{"formula": "bare β-Ga2O3(010)", "case": "surface Ga atom (bonded to 3 O, and to O of the adsorbate; 0.2 Å below the adsorbate-free surface's top heavy atom) beside intact adsorbed hexafluoroacetylacetone (enol), coverage 0.73 per nm²", "xc": "r2SCAN ΔSCF on r2SCAN+rVV10 geometries", "remark": "its lab check passed, but had no case like this; the surface is metastable, as it has a lower form; its calibration, in a metal, may not carry over; at best metastable, as a reacted form is lower; a bond of the surface opens", "Ga 2p3/2 BE (vs. E_vac of the adsorbate-free surface, one-point calibration to experiment) [eV]": 1123.17}